Mg2RuSi2 (C2/m) by r²SCAN -> theoretical density 4.08 g cm⁻³, ΔE vs. competing phases 30 meV/atom, atomization energy per atom 4.18 eV atom⁻¹, total density of states (TDOS) at EF 0.36 per eV per atom
Co3Ni4 (I4/mmm) by r²SCAN -> maximum local magnetic moment 1.99 Bohr magnetons, μ_0M_s 1.30 T, absolute spin polarisation at the Fermi level 68 %, energy gain of the FM state over the most stable alternative spin configuration 43 meV per magnetic atom
Sc2SeS2 (Fddd) by HSE -> calculated smallest direct gap 1.60 eV
rock-salt HfC (Fm-3m) by GGA-PBEsol -> square-wire resistivity ρ (w = 8 nm, T = 300 K) 37.7 uOhm cm